Calculated properties

[PBEsol] D03 TaW3: ρ_calc = 18.91 g/cm3, ⟨dNN⟩ = 2.754 Å, a = 6.360 Å, average distance d_avg from W to the 8 nearest atoms = 2.754 Å, average distance d_avg from Ta to the 8 nearest atoms = 2.754 Å
[r2SCAN] ZrTiC2 (010) [Pmmn], t_film = 6.8 Å: vacuum work function = 4.04 eV
[PBE] CdO, film with its surfaces parallel to the (110) planes, ca. 8 Å thick, outermost cadmium exchanged for magnesium (remark: doubtful): vacuum work function = 4.57 eV
[LDA] zircon (ZrSiO4), neutral missing oxygen atom, 36 atoms per supercell, pure elements as reference: formation energy = 6.19 eV
[PET-MAD-S 1.6 (machine-learned potential)] Zn2SnSiN4 [I-4]: cell volume per atom = 11.8 Å³ per atom
[Stillinger-Weber (force field)] HgZnSeTe [P3m1]: incompressibility = 55 GPa
[HSE06@PBE] SnSi3 (100) [P2/m], H-terminated 22.8 Å slab: CBM depth below vacuum = 3.70 eV
[PET-OMat-S+D3(BJ) (machine-learned potential)] Mg3Zn3TeSe5 [P31m]: incompressibility = 53 GPa
[r2SCAN] rock-salt LiI, bromine-for-iodine substitution, site fraction 1/16: a = 5.966 Å, mean distance between the dopant and its 6 nearest neighbours = 2.865 Å
[PBEsol] NaScSi2O6 pyroxene (001), t_film = 10.3 Å: CBM depth below vacuum = 3.26 eV
[r2SCAN+rVV10] TiSi2O6 [C2], niobium-for-titanium substitution, site fraction 1/4: net magnetic moment of the simulation cell (spin only) = 1 μB, maximum site-projected spin moment = 0.774 μB
[MACE-MPA-0+D3(BJ) (machine-learned potential)] AlInBPAs2 [C2221]: incompressibility = 77 GPa
[PBEsol] GaAlO3 (100) [Pmn21], t_film = 9.2 Å (remark: doubtful: the cells may differ in a second way, such as a distortion that only some of them made, so their differences needn't come from the stated change): CBM depth below vacuum = 4.35 eV
[HSE06@PBE] MgF2 (001) [Pa-3], t_film = 9.9 Å: calculated band gap Eg = 7.93 eV [experiment: bulk MgF2 (P42/mnm): band gap 12.2 eV]
[PBEsol] Pd3PtS4 [Fmmm]: cell volume per atom = 18.4 Å³ per atom
[PBE+D3(BJ)] HfSSe [P21/m], 2D sheet, number of layers: 1: cleavage energy = 0.39 J m-2
[PET-OMat-S (machine-learned potential)] CrGe2Se2S [Immm]: highest zone-center phonon frequency of the computed cell = 204.5 cm-1
[PBEsol] In2GaAl2As5 [Cm]: a = 7.149 Å, cell parameter along the b axis = 4.128 Å, c = 17.07 Å
[PBEsol+U] Sr4MgZnN4 [Cmmm], neutral Sr vacancy (site 2 of 2), 30-atom cell (remark: doubtful: the moment doesn't fit the electron count, so bands are partly filled on this k-mesh): net magnetic moment of the simulation cell (spin only) = 1.224 μB, maximum site-projected spin moment = 0.217 μB
[PBEsol] wurtzite AlN [P63mc], (10-10) surface, 16.2 Å film: CBM depth below vacuum = 2.93 eV [experiment: AlN (wurtzite, P63mc): electron affinity 1.9 eV (298 K)]
[PBEsol] NbMoSe4 [P-6m2], chlorine-for-selenium substitution (next to 3 Nb), site fraction 1/16 (remark: doubtful: it includes the strain energy of another functional's geometry): ΔE_sub = -1.06 eV
[LDA] B19 MgCd: density of states N(E) averaged over approximately EF ± 0.2 eV = 0.336 states/eV per atom
[PBEsol] hexagonal ReB2, selenium-for-boron substitution, site fraction 1/16 (remark: doubtful: it includes the strain energy of another functional's geometry): ΔE_sub = 4.93 eV
[MACE-MPA-0 (machine-learned potential)] Al4P3As [R3m]: cell volume per atom = 21.3 Å³ per atom
[r2SCAN+rVV10] ZrTiN [Pmn21]: density of states N(E) averaged over approximately EF ± 0.4 eV = 0.482 states/eV per atom
[r2SCAN] NbS (11-20) [P-6m2], t_film = 9.8 Å: calculated band gap Eg = 0.00 eV
[PBE] InGa3Al2N6 [Cm], neutral Al vacancy (site 1 of 2), 36-atom cell: avg. 1NN radial relaxation around the defect (+ outward, − inward) = 0.243 Å, displacement d_max of the most displaced host atom = 0.309 Å
[PBE] W2MoO9 [Cmmm]: E_f = -2.05 eV atom⁻¹
[r2SCAN] MgZnTe2 (11-20) [P3m1], t_film = 4.4 Å: CBM depth below vacuum = 2.73 eV
[PBEsol] LaNi2Ge2 [I4/mmm]: density of states N(E) averaged over approximately EF ± 0.4 eV = 0.752 states/eV per atom
[PBE+D3(BJ)] In2AlGaTe4 [P3m1]: cell volume per atom = 32.4 Å³ per atom
[RPBE] MgYLu [C2]: density of states N(E) averaged over approximately EF ± 0.4 eV = 1.280 states/eV per atom